DFT results

When RuAuBi2O6 in R3, No. 146 is calculated with PBEsol, the lowest q = 0 optical phonon frequency ν_opt (minus sign if imaginary) is 52.76 cm⁻¹.
When Ir2Si in P-62m is calculated with PBEsol, the lowest q = 0 optical phonon frequency ν_opt (minus sign if imaginary) is -58.74 cm⁻¹.